formula  case  method  remark  mean ICOHP of the intact O–Ta back bonds before modification, for surface O bonded to 1 H of the added atoms [eV]  final-state average ICOHP of the unbroken back bonds to Ta of surface O atoms having 1 added H neighbours [eV]
OH-terminated a-Ta2O5 with 0.8 HF/nm² adsorbed (rearranged structure)  1.27 nm² surface cell  r2SCAN+rVV10  from a provisional projection; one patch of a glass that a learned potential made  -6.59  -4.24